Crystal; Space group; Case; experimental value; Functional; Remark; Result
Ta4N3; I4/mmm; +0.8% uniaxial strain along [001]; -; DFT (PBEsol); -; lowest optical phonon at the zone centre (negative if imaginary) 55.82 cm⁻¹
orthorhombic lithium indium disulfide (LiInS₂); Pmn2₁, no. 31; -; LiInS2 (Pna21): thermal conductivity = 0.076 W/(cm K), or 7.6 W/(m K); DFT (PBEsol); -; "lowest optical phonon at the zone centre (negative if imaginary) 59.31 cm⁻¹; mean lattice thermal conductivity at 300 K 5.113 W/(m K); mean lattice thermal conductivity at 300 K with a single isotope of each element 5.145 W/(m K)"
LuInO3; P21/m; -; -; DFT (r2SCAN); -; "lowest optical phonon at the zone centre (negative if imaginary) 67.17 cm⁻¹; mean electronic relative permittivity 3.699; long-wavelength refractive index (mean over directions) 1.923"
rhombohedral Zn₂HfSnO₆; R3, no. 146; -; -; SevenNet-0+D3(BJ) (machine-learned potential); -; lowest optical phonon at the zone centre (negative if imaginary) 105.1 cm⁻¹
orthorhombic InGaPSb; Pmm2, no. 25; biaxial ε∥ = +2%, (100) plane; -; DFT (PBEsol); -; "lowest optical phonon at the zone centre (negative if imaginary) 54.86 cm⁻¹; mean lattice thermal conductivity at 300 K 14.53 W/(m K); mean lattice thermal conductivity at 300 K with a single isotope of each element 14.73 W/(m K)"
monoclinic Cs₂Au₆Se₃S; Cm, no. 8; lattice fixed to that of Fr₂Au₆Se₃S; -; DFT (PBEsol); -; "lowest optical phonon at the zone centre (negative if imaginary) 15.54 cm⁻¹; mean electronic relative permittivity 6.279; long-wavelength refractive index (mean over directions) 2.506"
orthorhombic Cu₂ZnPbS₂Se₂; Fmm2, no. 42; lattice fixed to that of Cu₂ZnGeS₂Se₂; -; DFT (PBEsol); -; lowest optical phonon at the zone centre (negative if imaginary) 39.71 cm⁻¹
tetragonal Sn₂CSi₅; P4̄2m, no. 111; -; -; hybrid DFT (HSE06); -; lowest optical phonon at the zone centre (negative if imaginary) 88.73 cm⁻¹
CsNaMg2P2; P4mm; -; -; DFT (PBEsol); -; lowest optical phonon at the zone centre (negative if imaginary) 69.31 cm⁻¹
orthorhombic PdCuS₂; Pmna, no. 53; -; -; PET-OMAD-S (machine-learned potential); -; lowest optical phonon at the zone centre (negative if imaginary) 38.80 cm⁻¹
C40 NbSi2; P6422; -; -; DFT (PBEsol); -; lowest optical phonon at the zone centre (negative if imaginary) 141.4 cm⁻¹
BeZn3O4; I-42m; at 5 GPa; -; DFT (r2SCAN); -; lowest optical phonon at the zone centre (negative if imaginary) 141.6 cm⁻¹
monoclinic Li₂In₂STe₃; C2, no. 5; -; -; MACE-MPA-0 (machine-learned potential); -; lowest optical phonon at the zone centre (negative if imaginary) 52.80 cm⁻¹
ZrCu2Zn; Fm-3m; -; -; PET-OMAD-S (machine-learned potential); -; lowest optical phonon at the zone centre (negative if imaginary) 134.4 cm⁻¹
Ba4Pt; P2/m; -; -; hybrid DFT (HSE06); -; lowest optical phonon at the zone centre (negative if imaginary) 20.47 cm⁻¹
cubic VRhSb; F4̄3m, no. 216; under 5 GPa; -; hybrid DFT (HSE06); doubtful: the cells may be in different spin or electronic states, so their differences needn't come from the stated change; lowest optical phonon at the zone centre (negative if imaginary) 198.2 cm⁻¹
monoclinic GaTaSe₄; P2/c, no. 13; -; -; hybrid DFT (HSE06); -; lowest optical phonon at the zone centre (negative if imaginary) -74.84 cm⁻¹
trigonal SrCaNCl; P3̄m1, no. 164; -; -; DFT-LDA; -; lowest optical phonon at the zone centre (negative if imaginary) 58.51 cm⁻¹
cubic NaLi₃ZrSe₄; P4̄3m, no. 215; -; -; DFT (r2SCAN); -; "lowest optical phonon at the zone centre (negative if imaginary) 65.55 cm⁻¹; mean electronic relative permittivity 3.602; long-wavelength refractive index (mean over directions) 1.898; birefringence (extraordinary less ordinary index) 0.000"
monoclinic In₂BNP₂; Cm, no. 8; -2.25% uniaxial strain parallel to [001]; -; DFT (PBEsol); -; lowest optical phonon at the zone centre (negative if imaginary) 66.38 cm⁻¹
SO2; Pmc21; -; -; rVV10; -; lowest optical phonon at the zone centre (negative if imaginary) -147.0 cm⁻¹
orthorhombic NiZnGe; Imma, no. 74; -; -; DFT (PBEsol); -; lowest optical phonon at the zone centre (negative if imaginary) -85.39 cm⁻¹
orthorhombic Ca₄TeSeF₄; Cmmm, no. 65; biaxial ε∥ = +2%, (001) plane; -; DFT (r2SCAN); -; lowest optical phonon at the zone centre (negative if imaginary) 59.54 cm⁻¹
rhombohedral rubidium hexachlorozirconate (Rb₂ZrCl₆); R3̄, no. 148; biaxial ε∥ = +2.4%, (112̄0) plane; -; PET-MAD-S 1.6+D3(BJ) (machine-learned potential); -; lowest optical phonon at the zone centre (negative if imaginary) 16.77 cm⁻¹
cubic Ti₃AuN; Pm3̄m, no. 221; biaxial ε∥ = +1%, (001) plane; -; DFT (PBEsol); -; lowest optical phonon at the zone centre (negative if imaginary) 130.4 cm⁻¹
rhombohedral iridium (Ir); R3̄m, no. 166; -; -; PET-OMat-S (machine-learned potential); -; lowest optical phonon at the zone centre (negative if imaginary) 91.41 cm⁻¹
monoclinic NaNiTiS₄; Cm, no. 8; under 2.5 GPa; -; MACE-MPA-0 (machine-learned potential); -; lowest optical phonon at the zone centre (negative if imaginary) 77.21 cm⁻¹
orthorhombic Hg₂Zn₃S₄Se; Imm2, no. 44; -; -; DFT (PBEsol); -; "lowest optical phonon at the zone centre (negative if imaginary) 24.54 cm⁻¹; mean lattice thermal conductivity at 300 K 2.336 W/(m K); mean lattice thermal conductivity at 300 K with a single isotope of each element 2.387 W/(m K)"
cubic TaAuZn₂; Fm3̄m, no. 225; -; -; MACE-MPA-0 (machine-learned potential); -; lowest optical phonon at the zone centre (negative if imaginary) 73.96 cm⁻¹
triclinic RbCdSbBr₃Cl₃; P1, no. 1; -1.6% uniaxial strain parallel to [100]; -; DFT (PBEsol); -; "lowest optical phonon at the zone centre (negative if imaginary) 25.56 cm⁻¹; mean electronic relative permittivity 3.477; long-wavelength refractive index (mean over directions) 1.865"
tetragonal Mg₂ScIn; P4/mmm, no. 123; -; -; DFT-LDA; -; lowest optical phonon at the zone centre (negative if imaginary) 145.5 cm⁻¹
tetragonal ordered Ge₀.₅Si₀.₅O₂; I4₁md, no. 109; -; -; DFT (r2SCAN); -; "lowest optical phonon at the zone centre (negative if imaginary) 199.5 cm⁻¹; mean lattice thermal conductivity at 300 K 33.28 W/(m K); lattice thermal conductivity across the c axis at 300 K 29.55 W/(m K); lattice thermal conductivity along the c axis at 300 K 40.76 W/(m K); mean lattice thermal conductivity at 300 K with a single isotope of each element 34.52 W/(m K)"